First-principles data

Formula; Space group; System; Functional; Remark; Result
Ge3Si2C(100); I-4m2; H-terminated 5.5 Å slab; r²SCAN; -; "distance between the slab's top and bottom atomic planes, not counting H 3.917 Å; shortest distance between non-H atoms 1.985 Å"
Ti2Ni3Si4; P-3m1; -; r²SCAN; -; enthalpy of formation -0.4 eV atom⁻¹
chalcopyrite silver aluminum selenide; I-42d; Sb_Se defect, 1/16 substitution; r²SCAN; -; "total spin moment ms of the cell 1 μB; highest spin moment of any atom 0.263 μB"
Ag2HgGeSSe3(010); Cm; 4.1 Å slab; HSE06; -; surface energy γ 0.3 J/m^2
SrZnIn2Sn(100); I4mm; 4.7 Å slab; HSE12s; -; workfunction 3.9 eV
LaTa3O9; Pnma; neutral Ta_La defect, relative to the pure elements, supercell of 52 atoms; MS0; doubtful: it includes the strain energy of another functional's geometry; formation energy E_f 7.0 eV
LaZn2As2(10-11); P-3m1; 9.7 Å slab; vdW-DF2; -; workfunction 3.7 eV
Ca3V2O8 (calcium orthovanadate); C2/m; Sn_V defect, 1/8 substitution; HSE06; doubtful: two programs disagree under PBEsol; energy of substitution 7.2 eV
Mn2IrN; P-6m2; -; PBEsol+DMFT; -; theoretical electronic band gap 0.0 eV
Ge5Si2C9; P1; -; r²SCAN; -; "unit-cell edge length a 2.852 Å; lattice constant b 6.034 Å; cell length c 11.05 Å"
Ta5Ru(010); Cmmm; 13.7 Å slab; PBEsol; -; surface energy γ 2.9 J/m^2
Mg2AgInTe4; I-42m; Sc substituting for In, 1 in 5; HLE17; -; "theoretical largest energy gap near the Fermi level 1.875 eV; theoretical ε(lowest unoccupied) − ε(highest occupied) 1.875 eV"
HfCu4Zn4; I4/mmm; In substituting for Zn, 1 in 12; r2SCAN+SOC; doubtful: it includes the strain energy of another functional's geometry; energy of substitution 0.4 eV
Ca2IrCuN; P4/mmm; neutral B_i defect, 30 atoms per supercell; PBEsol; -; near-Fermi-level density of states (DOS, window half-width ≈ 0.4 eV) 0.329 states/eV per atom
BaLaPd2As2; P-3m1; neutral V_Pd defect, 24 atoms per supercell; r²SCAN; -; "average displacement of first-nearest-neighbor atoms away from the defect site 0.034 Å; greatest distance moved by any host atom 0.045 Å"
NbRh2Cu; P4/mmm; neutral Nb_Cu defect, relative to the pure elements, supercell of 32 atoms; r²SCAN; -; formation energy E_f 0.7 eV